At the DFT (PBEsol) level, BaPbHf2O6 [P4/mmm] shows a cell volume per atom of 14.2 Å³/atom.